With DFT-r2SCAN, we obtain for monoclinic Sc4SeS4 (C2/m) a heat of formation of -2.12 eV per atom.

Calculations on triclinic In8WP7F48 (P-1) with DFT-r2SCAN (remark: the magnetic order is undecided) yield a maximum local magnetic moment of 0.42 μ_B, a μ_0M_s of 0.01 T and an energy change from FM to the most stable non-FM ordering of 0.0 meV per magnetic atom.

With r2SCAN+rVV10, we obtain for the (10-17) Y2C electride surface a specific surface energy of 1.14 J m⁻².

With DFT-r2SCAN, we obtain for tetragonal In5CuLa (P4/mmm) a modulus of rigidity of 22 GPa and an elastic modulus of 59 GPa.